DFT results

| Crystal | Symmetry | System | Method | Remark | net magnetic moment of the simulation cell (spin only) [μ_B] | Largest local spin magnetic moment μ_spin [μ_B] |
|---|---|---|---|---|---|---|
| CsCaH₃ (cesium calcium hydride) | R-3m | V_Cs (q = 0) center, under -1% of biaxial strain in the (111) plane (on the ordered crystal's own axes), 45-atom cell | DFT-LDA | doubtful | 0.271 | 0.008 |